With r²SCAN, we obtain for substitutional B on the Ga site neighboring substitutional B on the Ga site in GaN (charge +1, C1 symmetry, local vibrational mode: the highest of 13 found about its light atoms) (remark: further local modes may be missing) a harmonic frequency of 941 cm-1 and a harmonic wavenumber ω for the doubly ¹⁰B-substituted defect (¹¹B₂ → ¹⁰B₂) of 973 cm-1.

Calculations on the band of the Si-O stretch of O bonded to Hf and Si (mixed with the symmetric N-C stretch of CH3 bonded to N; the lower in wavenumber of 2 such; one mode per cell) at the reacting site after the step Hf-O-H* + SiH(NMe2)3 → Hf-O-SiH(NMe2)2* + HNMe2 (earlier: HfCl4 binds at O-H and loses Cl as HCl, then H2O replaces the grafted group's Cl with OH, releasing HCl (three times)) on α-cristobalite SiO$_2$(101) surface with 4.9 single silanol groups per nm² (slab model with a cell area of 1.6 nm²) with r2SCAN+rVV10 (remark: such values missed their lab check in r2SCAN+rVV10; the product may have lower forms) yield a harmonic vibrational frequency of 937 cm-1 and a harmonic wavenumber with deuterium substituted for hydrogen of 934 cm-1.

With RPBE at r2SCAN's lattice, we obtain for substitutional N on the O site neighboring substitutional Li on the Ga site in β-Ga$_2$O$_3$ (charge +2, at a 3-fold site of O and a 4-fold site of Ga, C1 symmetry, local vibrational mode: the 2nd highest of 3, an asymmetric O-N-O stretch) (remark: its lab check passed, but had no case like this) a harmonic wavenumber for a supercell of 80 lattice sites with single-k-point sampling of 943 cm-1.

With PBEsol at r2SCAN's lattice, we obtain for substitutional Ga on the Al site neighboring substitutional B on the Al site in AlN (charge 0, Cs symmetry, local vibrational mode: the only one, mainly a stretch of N-B, in a phonon gap) (remark: its lab check passed, but had no case like this) a harmonic frequency of 616 cm-1.

Calculations on the band of the Mo-O stretch of O bonded to three Hf and Mo (mixed with the Mo-O stretch of OH bonded to Hf and Mo; Hf-O stretch of O bonded to three Hf and Mo; one mode per cell) at the reacting site after the step O-MoF5* + H2O → O-MoF4(OH)* + HF (earlier: MoF6 binds at O-H and loses F as HF) on hydroxylated ($\bar{1}$11)-oriented monoclinic HfO$_2$ surface with 2.3 × 10¹⁴ terminal and 2.3 × 10¹⁴ bridging OH per cm² (slab model with a cell area of 1.3 nm²) with GGA-PBEsol (remark: such values missed their lab check in r2SCAN+rVV10; other bonds also changed, which the equation doesn't show; the product may have lower forms) yield a harmonic vibrational frequency of 597 cm-1.

Calculations on substitutional B on the Be site neighboring substitutional B on the Be site in wurtzite BeO (charge 0, C1 symmetry, local vibrational mode: the highest of 2, mainly a stretch of O-B) with RPBE at r2SCAN's lattice (remark: its lab check passed, but had no case like this) yield a harmonic frequency of 1185 cm-1.

With GGA-PBEsol, we obtain for the band of the scissor of NH2 bonded to Si (one mode per cell) at the reacting site before the step N-HfCl3* + N2H4 → N-HfCl2(NHNH2)* + HCl (earlier: HfCl4 binds at N-H and loses Cl as HCl) on NH$_2$/NH-terminated β-Si$_3$N$_4$(0001) (6.0 NH$_2$ nm⁻², 6.0 NH nm⁻²) (slab model with a cell area of 1.5 nm²) (remark: such values missed their lab check in r2SCAN+rVV10) a harmonic vibrational frequency of 1474 cm-1.

Calculations on the band of the antisymmetric deformation of CH3 bonded to N (4 modes per cell) at the reacting site after the step SiMe3(NMe2) → SiMe3* + NMe2* on adsorbate-free Ge(100) with tilted dimers in a p(2×2) arrangement (slab model with a cell area of 1.3 nm²) with rev-vdW-DF2 (remark: the product may have lower forms) yield an intensity-weighted mean harmonic frequency of 1424 cm-1.

With r2SCAN+rVV10, we obtain for the band of the Mo-O stretch of O bonded to Mo (one mode per cell) at the reacting site after the step MoO2Cl2 → MoOCl2* + O* on pristine Pt(111) slab (slab model with a cell area of 1.1 nm²) (remark: such values missed their lab check in r2SCAN+rVV10; the product may have lower forms) a harmonic vibrational frequency of 1009 cm-1.

With r²SCAN, we obtain for Al on Zn's site next to Cu on Zn's site in wurtzite ZnO (P63mc) (charge +1, Cs symmetry, local vibrational mode: the 3rd highest of 7, mainly a stretch of O-Al) (remark: its lab check passed, but had no case like this) a harmonic frequency of 688 cm-1 and a ¹⁸O-labelled mode wavenumber in the harmonic approximation (label replacing one ¹⁶O at 1.80 Å from the Al of the defect) of 680 cm-1.

With GGA-PBEsol, we obtain for the band of the Si-H stretch of SiH bonded to Ge and two Si (one mode per cell) beside the reacting site before the step SiH4(g) → SiH3* + H* (at two bonded surface atoms (bare Ge and bare Ge)) on Si(110) slab with H atoms on the remaining surface sites (slab model with a cell area of 1.3 nm²) a harmonic vibrational frequency of 2061 cm-1.

With rev-vdW-DF2, we obtain for the band of the bend of OH bonded to three La (mixed with the bend of OH bonded to Hf and two La; the 3rd highest in wavenumber of 4 such; 6 modes per cell) at the reacting site before the step O-H* + O-HfCl3* → (O)2HfCl2* + HCl (earlier: HfCl4 binds at O-H and loses Cl as HCl) on hydroxylated hexagonal La2O3(0001), with 10.0 OH per nm² (1.2 nm² cell) (remark: such values missed their lab check in r2SCAN+rVV10; one of several forms of this termination) an intensity-weighted mean harmonic frequency of 501 cm-1.